Simulation summary

We ran r²SCAN on VRh4Pt4 [I4/mmm] and found that its formation enthalpy is -0.31 eV per atom. We ran r2SCAN+rVV10 on Pu<sub>2</sub>BiCs<sub>3</sub>Te<sub>6</sub> [C2/m] and found that its average net Bader charge per Cs atom is 0.75 e, its average net Bader charge per Bi atom is 0.91 e, its average net Bader charge per Pu atom is 1.63 e and its average net Bader charge per Te atom is -1.07 e. We ran r²SCAN on Y3IrAu2In3 [P-62m] and found that its g(E<sub>F</sub>) is 0.60 per eV per atom. We ran r2SCAN+rVV10 on BiSn<sub>2</sub>Mg [P2<sub>1</sub>/m] and found that its average net Bader charge per Mg atom is 1.48 e, its average net Bader charge per Sn atom is -0.10 e and its average net Bader charge per Bi atom is -1.28 e. We ran r²SCAN on Ga<sub>2</sub>RhCa [Pnma] and found that its average net Bader charge per Ca atom is 1.36 e, its average net Bader charge per Rh atom is -1.20 e and its average net Bader charge per Ga atom is -0.08 e. We ran r²SCAN on In<sub>3</sub>ZnAu<sub>4</sub>Sr<sub>2</sub> [P-4m2] and found that its L* is 87, its CIELAB a* is 0.00, its b* coordinate in CIELAB colour space is 3 and its C*<sub>ab</sub> is 3. We ran r²SCAN on Ni<sub>6</sub>MoSb [Pmm2] and found that its L* is 84, its CIELAB a* is 0.00, its b* coordinate in CIELAB colour space is 1 and its C*<sub>ab</sub> is 1. When RbPbMgCl6 [P-31c] is calculated with r2SCAN+rVV10, the V<sub>zz</sub>(Rb) is -1.80 ×10²¹ V/m², the EFG asymmetry (Rb) is 0.02, the magnitude of the Rb quadrupole coupling constant is 5.80 MHz, the highest-frequency Rb NQR line is 2.90 MHz, the V<sub>zz</sub>(Pb) is 2.66 ×10²¹ V/m² and the EFG asymmetry (Pb) is 0.00. We ran r²SCAN on Sn<sub>3</sub>La<sub>5</sub>O [I4/mcm] and found that its Sn 5p orbital occupancy per atom is 3.0, its tin 5p band centre (filled states only, Fermi level at zero) is -1.68 eV, its O 2p orbital occupancy per atom is 4.6 and its oxygen 2p band centre (filled states only, Fermi level at zero) is -5.32 eV. When La3Co2Cu4 [C2/m] is calculated with r²SCAN, the mean La Bader volume is 22.8 Å^3, the mean Co Bader volume is 19.6 Å^3 and the mean Cu Bader volume is 19.2 Å^3. We ran r²SCAN on LaPtZnGa2 [Imm2] and found that its La-5d N(E<sub>F</sub>) per eV per La atom is 0.72, its La-4f N(E<sub>F</sub>) per eV per La atom is 0.097, its Pt-5d N(E<sub>F</sub>) per eV per Pt atom is 0.25, its Zn-3d N(E<sub>F</sub>) per eV per Zn atom is 0.012, its Ga-4s N(E<sub>F</sub>) per eV per Ga atom is 0.042 and its Ga-4p N(E<sub>F</sub>) per eV per Ga atom is 0.35. We ran r²SCAN on LaSbO<sub>4</sub> [C2/c] and found that its stiffness coefficient c<sub>46</sub> is -11.3 GPa. We ran r²SCAN on Cu<sub>2</sub>Sr<sub>2</sub>O<sub>5</sub> [Pbam] and found that its stiffness coefficient c<sub>11</sub> is 189 GPa, its stiffness coefficient c<sub>12</sub> is 74.3 GPa, its stiffness coefficient c<sub>13</sub> is 91.5 GPa, its stiffness coefficient c<sub>22</sub> is 184 GPa, its stiffness coefficient c<sub>23</sub> is 101 GPa and its stiffness coefficient c<sub>33</sub> is 236 GPa. We ran r²SCAN on Sn<sub>4</sub>BiLa<sub>3</sub>O<sub>14</sub> [R-3m] and found that its La 5d orbital occupancy per atom is 1.1, its La 5d-band center vs. VBM (occupied states) is -2.23 eV, its La 4f orbital occupancy per atom is 0.2, its La 4f-band center vs. VBM (occupied states) is -1.30 eV, its Bi 6s orbital occupancy per atom is 1.9 and its Bi 6s-band center vs. VBM (occupied states) is -7.73 eV. When Al<sub>6</sub>Pd<sub>5</sub>Sr<sub>3</sub> [Pmmn] is calculated with r²SCAN, the worst-axis ρ<sub>0λ</sub> is 48.1 ×10⁻¹⁶ Ω m². When Ag<sub>3</sub>NaCl<sub>6</sub> [Cmmm] is calculated with r2SCAN+rVV10, the λ at the reflectance dip is 700 nm and the R<sub>min</sub> at the reflectivity dip is 7 %. When triclinic Tl2AuInBr6 [P1] is calculated with r2SCAN+rVV10, the shortest Au–Br distance is 2.43 Å, the shortest In–Br distance is 2.59 Å and the shortest Tl–Au distance is 3.13 Å. We ran r²SCAN on AlIn<sub>2</sub>Ti<sub>3</sub> [P4/mmm] and found that its V<sub>zz</sub>(In) is -12.3 ×10²¹ V/m², its EFG asymmetry (In) is 0.00, its magnitude of the In quadrupole coupling constant is 229 MHz, its highest-frequency In NQR line is 38.2 MHz, its V<sub>zz</sub>(Al) is -2.46 ×10²¹ V/m² and its EFG asymmetry (Al) is 0.00. We ran r²SCAN on La2Zn2Sn [Cmmm] and found that its La 5d orbital occupancy per atom is 2.5, its lanthanum 5d band centre (filled states only, Fermi level at zero) is -1.69 eV, its La 4f orbital occupancy per atom is 0.2, its lanthanum 4f band centre (filled states only, Fermi level at zero) is -1.13 eV, its Zn 3d orbital occupancy per atom is 9.9 and its zinc 3d band centre (filled states only, Fermi level at zero) is -7.29 eV. We ran r2SCAN+rVV10 on Sc<sub>2</sub>TeS<sub>2</sub> [Immm] and found that its Sc 3d orbital occupancy per atom is 1.7, its Te 5s orbital occupancy per atom is 1.7, its Te 5s-band center vs. VBM (occupied states) is -10.40 eV, its Te 5p orbital occupancy per atom is 4.7, its Te 5p-band center vs. VBM (occupied states) is -1.78 eV and its S 3p orbital occupancy per atom is 4.8. We ran r²SCAN on La3CoGa5 [P-62m] and found that its La-5d N(E<sub>F</sub>) per eV per La atom is 0.67, its La-4f N(E<sub>F</sub>) per eV per La atom is 0.075, its Co-3d N(E<sub>F</sub>) per eV per Co atom is 0.94, its Ga-4s N(E<sub>F</sub>) per eV per Ga atom is 0.035 and its Ga-4p N(E<sub>F</sub>) per eV per Ga atom is 0.47. When ordered Cs<sub>0.5</sub>Li<sub>0.5</sub>PbBr<sub>3</sub> [R3] is calculated with r2SCAN+SOC, the spin splitting of the valence band is 20 meV, the VB spin-splitting coefficient α is 0.30 eV Å, the conduction-electron spin splitting is 500 meV and the SOC-induced spin-splitting parameter α (conduction band) is 2.1 eV Å. When CaSn3I8 [R-3m] is calculated with r2SCAN+rVV10, the Sn 5s orbital occupancy per atom is 2.0, the Sn 5s-band center vs. VBM (occupied states) is -5.42 eV, the Sn 5p orbital occupancy per atom is 1.7, the I 5p orbital occupancy per atom is 5.3 and the I 5p-band center vs. VBM (occupied states) is -2.18 eV. We ran r2SCAN+rVV10 on Bi<sub>10</sub>Ca<sub>2</sub>O<sub>17</sub> [P1] and found that its valence-band density-of-states effective mass is 10 m_0, its N<sub>V</sub> (300 K) is 8.3e+20 cm⁻³ and its energy offset between the first and second valence bands is 0.01 eV. We ran r²SCAN on CoBaS<sub>2</sub> [P-1] and found that its stiffness coefficient c<sub>44</sub> is 17.9 GPa, its stiffness coefficient c<sub>55</sub> is 51.6 GPa, its stiffness coefficient c<sub>66</sub> is 21.8 GPa, its stiffness coefficient c<sub>14</sub> is 0.1 GPa, its stiffness coefficient c<sub>15</sub> is -0.3 GPa and its stiffness coefficient c<sub>16</sub> is 0.6 GPa. We ran r²SCAN on ordered Ba<sub>0.75</sub>Sr<sub>0.25</sub>Zn<sub>2</sub> [P3m1] and found that its worst-axis ρ<sub>0λ</sub> is 24.8 ×10⁻¹⁶ Ω m². When BiLaO<sub>3</sub> [C2/c] is calculated with r²SCAN, the electron effective mass m* is 0.64 m_0. When Mn<sub>5</sub>Y<sub>12</sub>C<sub>15</sub> [P-62m] is calculated with r²SCAN, the first-neighbor distance r(C–C) is 1.34 Å, the shortest Mn–C distance is 1.77 Å and the shortest Y–C distance is 2.36 Å. When the 99Ru Mössbauer parameters of RuLi<sub>3</sub>H<sub>7</sub> [P4<sub>2</sub>/mnm] is calculated with r²SCAN, the Ru Mössbauer isomer shift with respect to ruthenium metal is -0.04 mm/s, the quadrupolar coupling constant at the Ru nucleus is -0.69 mm/s, the V<sub>zz</sub>(Ru) is -8.87 ×10²¹ V/m² and the EFG asymmetry (Ru) is 0.12. When NaSeH [R3m] is calculated with r²SCAN, the formation enthalpy is -0.71 eV per atom. Measurements on NaSeH (II, R-3m) find a formation enthalpy of -27.8 kcal/mol. We ran r²SCAN on Pt<sub>2</sub>IrRuLa<sub>6</sub> [R3] and found that its bulk modulus K is 47 GPa. When NbTl<sub>2</sub>RbBr<sub>8</sub> [P2/m] is calculated with r2SCAN+rVV10, the m<sub>h</sub>* along c is 0.48 m_0, the hole effective mass along the b axis is 0.82 m_0 and the effective hole mass m<sub>h</sub> along the reciprocal axis a* is 8.7 m_0.